crystal & symmetry & system & theory & result \\
\hline
Au5Sb & C2/m & 121Sb Mössbauer spectrum & r2SCAN & δ(Sb) relative to InSb -3.70 mm/s; eQV_zz(Sb) -1.35 mm/s; Sb-site V$_{zz}$ 3.09 ×10²¹ V/m²; quadrupole asymmetry parameter for antimony 0.20 \\
SrAgSbTe3 & P21/m & 121Sb Mössbauer spectrum & r2SCAN+rVV10 & δ(Sb) relative to InSb -7.12 mm/s; eQV_zz(Sb) 2.66 mm/s; Sb-site V$_{zz}$ -6.08 ×10²¹ V/m²; quadrupole asymmetry parameter for antimony 0.12 \\
La$_3$IrSb & Pnma, no. 62 & 121Sb Mössbauer spectroscopy & r2SCAN+rVV10 & δ(Sb) relative to InSb 1.20 mm/s; eQV_zz(Sb) -1.63 mm/s; Sb-site V$_{zz}$ 3.71 ×10²¹ V/m²; quadrupole asymmetry parameter for antimony 0.28 \\
LiBa$_3$SbO$_6$ & R-3c, no. 167 & 121Sb Mössbauer spectroscopy & r2SCAN & δ(Sb) relative to InSb 7.61 mm/s; eQV_zz(Sb) 0.41 mm/s; Sb-site V$_{zz}$ -0.93 ×10²¹ V/m²; quadrupole asymmetry parameter for antimony 0.00 \\
CuMoSbO$_6$ & P4$_2$nm, no. 102 & 121Sb Mössbauer spectroscopy & r2SCAN & δ(Sb) relative to InSb 7.48 mm/s; eQV_zz(Sb) 4.45 mm/s; Sb-site V$_{zz}$ -10.2 ×10²¹ V/m²; quadrupole asymmetry parameter for antimony 0.57 \\
Sr$_2$Pd$_4$Ge$_3$Sb & P-4m2, no. 115 & 121Sb Mössbauer spectroscopy & r2SCAN & δ(Sb) relative to InSb 0.34 mm/s; eQV_zz(Sb) 8.41 mm/s; Sb-site V$_{zz}$ -19.2 ×10²¹ V/m²; quadrupole asymmetry parameter for antimony 0.00 \\
CuAuSb & F-43m & 121Sb Mössbauer spectrum & r2SCAN & δ(Sb) relative to InSb -1.39 mm/s; eQV_zz(Sb) 0.00 mm/s \\
CaRh$_6$Ge$_3$Sb & P-6m2, no. 187 & 121Sb Mössbauer spectroscopy & r2SCAN & δ(Sb) relative to InSb 3.16 mm/s; eQV_zz(Sb) -2.01 mm/s; Sb-site V$_{zz}$ 4.58 ×10²¹ V/m²; quadrupole asymmetry parameter for antimony 0.00 \\
Ra$_3$Sb$_2$S$_8$ & P-3m1, no. 164 & 121Sb Mössbauer spectroscopy & r2SCAN+rVV10 & δ(Sb) relative to InSb 2.94 mm/s; eQV_zz(Sb) 0.20 mm/s; Sb-site V$_{zz}$ -0.45 ×10²¹ V/m²; quadrupole asymmetry parameter for antimony 0.00 \\
InSbBr$_4$ & C2/c, no. 15 & 121Sb Mössbauer spectroscopy & r2SCAN+rVV10 & δ(Sb) relative to InSb -6.56 mm/s; eQV_zz(Sb) 7.13 mm/s; Sb-site V$_{zz}$ -16.3 ×10²¹ V/m²; quadrupole asymmetry parameter for antimony 0.30 \\
MgMnSbO$_6$ & P-31c, no. 163 & 121Sb Mössbauer spectroscopy & r2SCAN & δ(Sb) relative to InSb 7.81 mm/s; eQV_zz(Sb) -2.72 mm/s; Sb-site V$_{zz}$ 6.19 ×10²¹ V/m²; quadrupole asymmetry parameter for antimony 0.00 \\
Cs$_5$SbO & Immm, no. 71 & 121Sb Mössbauer spectroscopy & r2SCAN+rVV10 & δ(Sb) relative to InSb 0.68 mm/s; eQV_zz(Sb) -4.05 mm/s; Sb-site V$_{zz}$ 9.24 ×10²¹ V/m²; quadrupole asymmetry parameter for antimony 0.40 \\
Y$_6$SbAs$_2$Se$_3$ & C2/m, no. 12 & 121Sb Mössbauer spectroscopy & r2SCAN+rVV10 & δ(Sb) relative to InSb 1.68 mm/s; eQV_zz(Sb) -0.70 mm/s; Sb-site V$_{zz}$ 1.59 ×10²¹ V/m²; quadrupole asymmetry parameter for antimony 0.37 \\
Pt$_3$Sn$_2$Sb & Cmcm, no. 63 & 121Sb Mössbauer spectroscopy & r2SCAN & δ(Sb) relative to InSb 0.20 mm/s \\
Ra$_2$GdSbO$_6$ & Fm-3m, no. 225 & 121Sb Mössbauer spectroscopy & r2SCAN & δ(Sb) relative to InSb 8.07 mm/s; eQV_zz(Sb) 0.00 mm/s \\
RbAg$_2$SbS$_4$ & P3$_2$21, no. 154 & 121Sb Mössbauer spectroscopy & r2SCAN+rVV10 & δ(Sb) relative to InSb 2.06 mm/s; eQV_zz(Sb) -0.46 mm/s; Sb-site V$_{zz}$ 1.05 ×10²¹ V/m²; quadrupole asymmetry parameter for antimony 0.28 \\